Simulation summary

1. Ni at the Σ7 twist grain boundary on the (111) plane of fcc Cu, substitutional at the most open Cu site, one solute per 1.16 nm²: r2SCAN (remark: this method missed its lab check) segregation energy from a substitutional site in bulk Cu (negative if bound) 0.11 eV